Simulation summary

| Compound | System | Theory | Remark | Result |
|---|---|---|---|---|
| bare W(110) | O atom (bonded to 3 W of the surface; one of 2 alike) of reacted O2 (split into 2 × O (on W)), coverage 0.88 per nm² | PBEsol ΔSCF on r2SCAN+rVV10 geometries | its lab check passed, but had no case like this; other products may be lower | core-level O 1s binding energy (from the Fermi level, calibrated to one measured line) 530.77 eV |
| α-quartz SiO2(0001) with 9.7 geminal silanols per nm² | C atom (in CF2; bonded to 2 F, and to O and Si of the surface) of reacted CF2 (turned into CHF2O (with OH from the slab, on Si)), coverage 0.70 per nm² | r2SCAN ΔSCF on r2SCAN+rVV10 geometries | its lab check passed, but had no case like this; other products may be lower | core-level C 1s binding energy (from the vacuum level of the adsorbate-free surface, calibrated to one measured line) 295.98 eV |